Simulation summary

With PBE+D3(BJ), we obtain for SnMoS₄ [P2₁/m] a calculated density of 4.770 g/cm³, a mean nearest-neighbor separation of 2.479 Å, an a of 6.022 Å, a b-axis length of 3.436 Å, a c of 11.68 Å and an angle between the a and c axes of the conventional cell of 99.08 deg.
Calculations on ZrVB₄ [Immm] with GGA-PBEsol yield a calculated density of 5.720 g/cm³, a mean nearest-neighbor separation of 1.976 Å, an a of 3.080 Å, a b-axis length of 5.314 Å, a c of 6.576 Å and an average nearest-neighbor distance around Zr (CN = 12) of 2.425 Å.
With rev-vdW-DF2, we obtain for MoWSeTe₃ [Pmm2] a calculated density of 8.465 g/cm³, a mean nearest-neighbor separation of 2.669 Å, an a of 3.475 Å, a b-axis length of 13.90 Å, a c of 6.022 Å and an average nearest-neighbor distance around Mo (CN = 6) of 2.696 Å.
Calculations on Lu₂Y₂N₃F₃ [Pm] with GGA-PBE yield a calculated density of 7.130 g/cm³, a mean nearest-neighbor separation of 2.229 Å, an a of 5.912 Å, a b-axis length of 3.588 Å, a c of 6.884 Å and an angle between the a and c axes of the conventional cell of 91.79 deg.
Calculations on In₂AlGa₃N₆ [Cm] with GGA-PBE yield a calculated density of 5.908 g/cm³, a mean nearest-neighbor separation of 1.982 Å, an a of 12.27 Å, a b-axis length of 3.308 Å, a c of 7.885 Å and an angle between the a and c axes of the conventional cell of 105.0 deg.
With GGA-PBEsol, we obtain for HfZr₃O₈ [P1] a calculated density of 7.202 g/cm³, a mean nearest-neighbor separation of 2.064 Å, an a of 5.040 Å, a b-axis length of 5.061 Å, a c of 5.244 Å and an average nearest-neighbor distance around Hf (CN = 7) of 2.135 Å.
Calculations on Co3Cu [Pm-3m] with GGA-PBE yield a calculated density of 8.921 g/cm³, a mean nearest-neighbor separation of 2.510 Å, an a of 3.550 Å, an average nearest-neighbor distance around Cu (CN = 12) of 2.510 Å and an average nearest-neighbor distance around Co (CN = 12) of 2.510 Å.
Calculations on NbVN₂ [P6̄] with GGA-PBEsol yield a calculated density of 6.926 g/cm³, a mean nearest-neighbor separation of 1.967 Å, an a of 5.037 Å, a c of 5.626 Å and an average nearest-neighbor distance around Nb (CN = 6) of 2.131 Å.
Calculations on K4SnI6 [Pbam] with GGA-PBEsol yield a calculated density of 3.893 g/cm³, a mean nearest-neighbor separation of 3.327 Å, an a of 9.844 Å, a b-axis length of 20.04 Å, a c of 4.482 Å and an average nearest-neighbor distance around Sn (CN = 6) of 3.170 Å.
With GGA-PBEsol, we obtain for Ca₂MgNi₃H₉ [P3̄m1] a calculated density of 3.993 g/cm³, a mean nearest-neighbor separation of 1.843 Å, an a of 4.830 Å, a c of 5.962 Å, an average nearest-neighbor distance around Ca (CN = 12) of 2.420 Å and an average nearest-neighbor distance around Mg (CN = 12) of 2.425 Å.
With GGA-PBEsol, we obtain for In4As2PSb [I-4] a calculated density of 5.455 g/cm³, a mean nearest-neighbor separation of 2.619 Å, an a of 6.146 Å, a c of 12.28 Å, an average nearest-neighbor distance around P (CN = 4) of 2.576 Å and an average nearest-neighbor distance around As (CN = 4) of 2.646 Å.
Calculations on LaY₃Al₄O₁₂ [Im3̄m] with GGA-PBEsol yield a calculated density of 5.798 g/cm³, a mean nearest-neighbor separation of 1.999 Å, an a of 7.393 Å, an average nearest-neighbor distance around La (CN = 12) of 2.640 Å and an average nearest-neighbor distance around Y (CN = 12) of 2.605 Å.
Calculations on In₂AsP [Cm] with GGA-PBE yield a calculated density of 5.012 g/cm³, a mean nearest-neighbor separation of 2.603 Å, an a of 15.87 Å, a b-axis length of 4.276 Å, a c of 7.406 Å and an angle between the a and c axes of the conventional cell of 117.8 deg.
With r²SCAN, we obtain for NaBiF₆ (sodium hexafluorobismuthate) [Fm3̄m] a calculated density of 3.731 g/cm³, a mean nearest-neighbor separation of 2.037 Å and a shortest interatomic distance d_min of 2.007 Å.
With r²SCAN, we obtain for ScAl2InO6 [Cm] a calculated density of 4.641 g/cm³, a mean nearest-neighbor separation of 1.895 Å, an a of 11.80 Å, a b-axis length of 3.061 Å, a c of 6.423 Å and an angle between the a and c axes of the conventional cell of 107.2 deg.
With GGA-PBE, we obtain for LuScS₂ [P4/mmm] a calculated density of 6.293 g/cm³, a mean nearest-neighbor separation of 2.655 Å, an average nearest-neighbor distance around Sc (CN = 6) of 2.656 Å and an average nearest-neighbor distance around Lu (CN = 6) of 2.656 Å.